crystal	symmetry	system	theory	remark	result
Mg6TiO8	Fm-3m	+1.5% uniaxial strain along [001]	LDA	-	strain energy per atom 1.458 meV/atom; stress along the uniaxial loading direction (positive for tension) 3.162 GPa
CdTl4Sb4S	R3m	-	PET-MAD-S 1.6 (machine-learned potential)	without LO-TO splitting	highest-frequency Γ mode without LO–TO splitting 242 cm⁻¹
AlGaRu	Pmmm	-	PBEsol	-	intrinsic resistivity at 300 K 8.4 μΩ-cm
Br$_2$O$_2$Pb$_4$S	C2/m	-	MACE-MPA-0 (machine-learned potential)	-	bulk modulus B 28 GPa
ordered Sc$_{0.5}$Ga$_{0.25}$Al$_{0.25}$N	P4/mmm	-1.2% (001) biaxial strain	HSE06	-	calculated band gap E$_g$ 1.51 eV
ordered In$_{0.5}$Ga$_{0.5}$As$_{0.5}$P$_{0.5}$	P$\bar{4}$m2	uniaxial ε_[001] = +1.5%, ε$_⊥$ = 0	HSE06	-	mean nearest-neighbour distance 2.491 Å; min. P–1NN distance 2.428 Å; maximum first-shell bond length around phosphorus 2.560 Å
GaNiRuSc	F$\bar{4}$3m	in the ScRuNiAl lattice	GAM	-	N(E) within ~0.2 eV of E$_F$ 0.321 states/eV per atom; average electron speed at the Fermi level 3.631 10⁵ m/s; largest atomic spin magnetic moment 0.000 μB
ordered WGe$_{0.25}$Si$_{1.75}$	P4mm	-	r²SCAN	-	intrinsic resistivity at 300 K 11.7 μΩ-cm